Simulation summary

trigonal VW3S6Se2 [P3m1], P = 4 GPa by HSE03 => computed band-gap energy 0.00 eV
rhombohedral ZnPdO2 [R-3m], +3.6% shear, axes [1-100] and [0001] by GGA-PBEsol => computed band-gap energy 0.00 eV
CdHgS2 [R3m] by rev-vdW-DF2 (remark: doubtful: the gap is so narrow that the bands may be crossed or inverted) => computed minimum direct band gap 0.038 eV
trigonal Co6RhAg3 [P3m1] by MACE-MPA-0 (machine-learned potential) => elastic stiffness coefficient c44 40.56 GPa, ν (Hill average) 0.328, longitudinal wave speed cL in a polycrystal 4.916 km/s, transverse elastic wave velocity in the polycrystal 2.488 km/s, Debye temperature from elastic constants 348.0 K
SiCl2F3I [Cmce] by HSE06+D3 (remark: doubtful: it relaxed to a cell whose proportions differ from the given one's by over 8%) => V/N 24.0 Å³/atom
GeSc2Se2Te2 [R-3m] by r²SCAN => enthalpy of formation -0.66 eV/atom
rhombohedral Ga3In2P4Sb [R3m] by PET-MAD-S 1.6 (machine-learned potential) => elastic stiffness coefficient c44 32.64 GPa, ν (Hill average) 0.269, estimated Vickers hardness (empirical correlation) 5.341 GPa, longitudinal wave speed cL in a polycrystal 4.874 km/s, transverse elastic wave velocity in the polycrystal 2.739 km/s, Debye temperature from elastic constants 314.1 K
tetragonal BaCuOH [P4/nmm] by r²SCAN => V/N 14.2 Å³/atom